First-principles data

According to GFN1-xTB (tight binding), Ge₂C (I-4m2, no. 119) (remark: doubtful: the average over energy may be far from the value at the Fermi level itself, and can even change the other way) has a density of states within about 0.4 eV of the Fermi level of 0.073 states/eV per atom.

At the PBEsol level, the (100) surface of La3Si2C2 (I4/mmm) (5.7 Å film) shows a surface energy of 1.39 J/m².

At the PET-OMat-S (machine-learned potential) level, a neutral Cu vacancy (3-fold site) in Cu8O7 (I-4m2) (30-atom cell, Cu-rich) shows a formation energy of 1.00 eV.

According to r2SCAN, the (110) surface plane of Ru₃Ti₂Zr (P4/mmm, no. 123) (8.8 Å film) has a density of states within about 0.2 eV of the Fermi level of 0.710 states/eV per atom.

At the HSE06 level, a neutral vacancy on the Hg sublattice in HgAg₂I₄ (I-4, no. 82) (35-atom cell, from the pure elements) (remark: doubtful: it includes the strain energy of another functional's geometry) shows a formation energy of 3.04 eV.

According to SOGGA, a neutral C vacancy (site 2 of 2) in Zr5C4N (C2/m) (30-atom cell) has a density of states within about 0.4 eV of the Fermi level of 0.232 states/eV per atom.

At the r2SCAN+D3(BJ)-ATM level, neutral In on the Pd site (site 1 of 4) in In₂CuPd₉ (P4/mmm, no. 123) (24-atom cell) shows a density of states within about 0.4 eV of the Fermi level of 0.678 states/eV per atom.

According to PBEsol, the (11-20) surface plane of Al₂In₃P₃Sb₂ (R3m, no. 160) (8.4 Å film) has an ionization potential of 5.04 eV.